Calculated properties

Cu2Sr (I41/amd) by DFT-r2SCAN => lightness (L*) 81, color coordinate a* -2, CIELAB b* 5, CIELAB chroma C* 5
CuPdZrSc (F-43m) by DFT-r2SCAN => Im ε_inter at ħω = 3 eV 7.4, Im ε_inter at ħω = 5 eV 9.2
SnZrCl6 (P-31c) by r2SCAN+rVV10 shifted to the HSE06 gap => energy at which direct absorption first reaches 1 per micrometre 3.60 eV, theoretical E_onset − E_g 0.04 eV, energy at which direct absorption first reaches 10 per micrometre 3.60 eV, direct optical absorption coefficient α at λ = 589 nm 0.00 per μm, ideal solar cell efficiency for a 0.5 μm thick absorber with direct absorption only 0.9 %
Bi2Pd9Mg (P4/mmm) by DFT-r2SCAN => occupation n_4d per Pd atom 9.4, barycentre of the filled part of the Pd 4d band referenced to the Fermi energy -2.60 eV, occupation n_6s per Bi atom 1.7, barycentre of the filled part of the Bi 6s band referenced to the Fermi energy -11.20 eV, occupation n_6p per Bi atom 2.9, barycentre of the filled part of the Bi 6p band referenced to the Fermi energy -4.61 eV